First-principles data

[PBEsol with the coupling to phonons] intermetallic Y₃In₅ (Cmcm, No. 63): linear specific heat coefficient = 12.55 mJ/(mol K²)